DFT results

crystal	system	method	remark	electric quadrupole coupling constant C_Q of the ²H nucleus [MHz]	electric field gradient asymmetry parameter
amorphous 4:1:1 indium-gallium-zinc oxide	H atom (of a hydroxyl; nearest O at 0.987 and 1.89 Å; its O has Zn at 2.12 Å (which has 5 O), In at 2.18 Å (5 O), In at 2.34 Å (6 O)) at interstitial H (charge +1; as a hydroxyl; nearest metals In at 2.5 Å, Zn at 2.5 Å, In at 2.6 Å, In at 2.8 Å and In at 3.0 Å)	HSE06 on r2SCAN geometries	such values missed their lab check, which had only other elements; a learned potential made the glass	0.234	0.06
amorphous InGaZnO₄ generated with a cooling rate of 3 K/ps	H atom (of a hydroxyl; nearest O at 1.021 and 1.56 Å; its O has Ga at 1.95 Å (which has 4 O), Zn at 2.05 Å (4 O), Zn at 2.11 Å (4 O)) at an O vacancy holding two H (charge +2; as one H on metal and a hydroxyl; the missing O was bonded to 2 In and 2 Zn; nearest metals In at 2.1 Å, In at 2.1 Å, Zn at 2.2 Å, Zn at 2.5 Å and Ga at 3.4 Å)	r2SCAN	such values missed their lab check, which had only other elements; a learned potential made the glass	0.147	0.06
amorphous In-Ga-O with In:Ga = 2:1	H atom (of a hydroxyl; nearest O at 0.969 and 2.30 Å; its O has In at 2.03 Å (which has 4 O), In at 2.17 Å (6 O)) at interstitial H (charge +1; as a hydroxyl; nearest metals In at 2.4 Å, In at 2.4 Å, In at 3.0 Å, Ga at 3.1 Å and Ga at 3.1 Å)	HSE06 on r2SCAN geometries	such values missed their lab check, which had only other elements; a learned potential made the glass	0.288	0.10
amorphous Ga-Zn-O with Ga:Zn = 2:1	H atom (neighbours Ga at 1.58 Å (which has 3 O), Zn at 1.90 Å (3 O); nearest O at 2.49 and 2.65 Å) at an O vacancy with one H 4.1 Å away (charge -1; as H on metal; the missing O was bonded to 2 Ga and 1 Zn; the metals nearest to the vacant site are Zn at 1.3 Å, Ga at 1.4 Å, Ga at 2.5 Å, Ga at 3.3 Å and Ga at 3.7 Å)	HSE06 on r2SCAN geometries	such values missed their lab check, which had only other elements; a learned potential made the glass; metals trap two of the electrons; includes a lasting rearrangement of the glass	0.073	0.27
amorphous Ga-Zn oxide (Ga:Zn = 1:1)	H atom (of a hydroxyl; nearest O at 0.974 and 1.81 Å; its O has Zn at 1.96 Å (which has 4 O), Zn at 2.01 Å (4 O), Zn at 2.09 Å (4 O)) at an O vacancy holding two H (charge +2; as one H on metal and a hydroxyl; the missing O was bonded to 2 Ga and 1 Zn; nearest metals Ga at 1.8 Å, Zn at 2.2 Å, Ga at 2.9 Å, Zn at 3.1 Å and Ga at 3.2 Å)	r2SCAN	such values missed their lab check, which had only other elements; a learned potential made the glass	0.262	0.05
amorphous In-Zn-O with In:Zn = 2:1	H atom (neighbours In at 1.98 Å (which has 5 O), In at 2.13 Å (5 O); nearest O at 2.60 and 2.64 Å) at an O vacancy holding one H (charge +1; as H on metal; the missing O was bonded to 3 In and 1 Zn; nearest metals In at 1.9 Å, In at 2.3 Å, In at 2.3 Å, Zn at 2.7 Å and In at 3.3 Å)	HSE06 on r2SCAN geometries	such values missed their lab check, which had only other elements; a learned potential made the glass	0.038	0.33
amorphous In-Zn-O with In:Zn = 1:5	H atom (of a hydroxyl; nearest O at 1.032 and 1.47 Å; its O has Zn at 1.97 Å (which has 4 O), Zn at 2.01 Å (4 O), Zn at 2.02 Å (4 O)) at interstitial H (charge +1; as a hydroxyl; nearest metals Zn at 2.3 Å, Zn at 2.3 Å, Zn at 2.6 Å, Zn at 2.6 Å and Zn at 2.7 Å)	LAK on r2SCAN geometries	such values missed their lab check, which had only other elements; a learned potential made the glass	0.123	0.12
amorphous 3:2:1 indium-gallium-zinc oxide	H atom (neighbours Zn at 1.63 Å (which has 3 O), Ga at 1.78 Å (4 O); nearest O at 2.48 and 2.54 Å; H at 1.60 Å) at an O vacancy holding two H (charge +2; as one H on metal and a hydroxyl; the missing O was bonded to 1 In, 1 Ga and 1 Zn; nearest metals Zn at 1.9 Å, Ga at 1.9 Å, In at 2.3 Å, Ga at 3.3 Å and In at 3.7 Å)	LAK on r2SCAN geometries	such values missed their lab check, which had only other elements; a learned potential made the glass	0.079	0.26